At the CCSD(T)//ωB97X-D3(BJ) level, the gas-phase dissociative ionization e⁻ + ZnEt(NH2) → Zn(NH2)⁺ + C2H5 + 2 e⁻ (remark: not checked against measurements) shows a minimum energy thermochemically required for the reaction at 0 K of 11.06 eV.
At the B2GP-PLYP-D3(BJ)//ωB97X-D3(BJ) level, the gas-phase ion-pair formation e⁻ + GeMe3(NHMe) → GeMe3⁻ + NHMe⁺ (rearranged) + e⁻ (remark: not checked against measurements) shows a minimum energy thermochemically required for the reaction at 0 K of 8.30 eV.
According to PBE0-D3(BJ)//ωB97X-D3(BJ), the Br⁻ + WO⁺ ion-pair channel of gas-phase WOBr under electron impact (remark: not checked against measurements) has a minimum energy thermochemically required for the reaction at 0 K of 8.57 eV.
According to CCSD(T)//ωB97X-D3(BJ), the electron-attachment-induced fragmentation of vapor-phase WCl3Br into WCl2Br⁻ and neutral Cl (remark: not checked against measurements) has a minimum energy thermochemically required for the reaction at 0 K of 1.81 eV.
According to CCSD(T)//ωB97X-D3(BJ), the gas-phase dissociative electron attachment e⁻ + InMe2I → InMe2 + I⁻ (remark: not checked against measurements) has a minimum energy thermochemically required for the reaction at 0 K of 0.22 eV.
At the r2SCAN-D4//ωB97X-D3(BJ) level, the gas-phase dissociative ionization e⁻ + GeH2(NMe2) → GeH(NMe2) + H⁺ + 2 e⁻ (remark: not checked against measurements) shows a minimum energy thermochemically required for the reaction at 0 K of 15.42 eV.
At the ωB97M-V//ωB97X-D3(BJ) level, the gas-phase dissociative ionization e⁻ + SnH2(AsH3) → SnH(AsH3)⁺ + H + 2 e⁻ (remark: not checked against measurements) shows a minimum energy thermochemically required for the reaction at 0 K of 9.09 eV.
According to B2GP-PLYP-D3(BJ)//ωB97X-D3(BJ), the gas-phase dissociative ionization e⁻ + MeCH=NH → CH3CNH⁺ + H + 2 e⁻ (parent molecule: ethanimine) (remark: this method's mean absolute error is over its lab check's limit) has a minimum energy thermochemically required for the reaction at 0 K of 10.11 eV.
According to PBE0-D3(BJ)//ωB97X-D3(BJ), the gas-phase ion-pair formation e⁻ + SnMe3(iPr) → SnMe2(iPr)⁺ + CH3⁻ + e⁻ (remark: not checked against measurements) has a minimum energy thermochemically required for the reaction at 0 K of 9.13 eV.
At the CCSD(T)//ωB97X-D3(BJ) level, the gas-phase dissociative ionization e⁻ + S(O)H2 → H2S + O⁺ + 2 e⁻ (remark: not checked against measurements) shows a minimum energy thermochemically required for the reaction at 0 K of 16.17 eV.
At the PBE0-D3(BJ)//ωB97X-D3(BJ) level, the electron-attachment-induced fragmentation of vapor-phase WFCl3 into WFCl2⁻ and neutral Cl (remark: not checked against measurements; a ground state's spin is unsure) shows a minimum energy thermochemically required for the reaction at 0 K of 2.34 eV.
According to CCSD(T)//ωB97X-D3(BJ), the gas-phase dissociative ionization e⁻ + S(OH)(OEt) → S(OEt)⁺ + OH + 2 e⁻ (remark: not checked against measurements) has a minimum energy thermochemically required for the reaction at 0 K of 11.80 eV.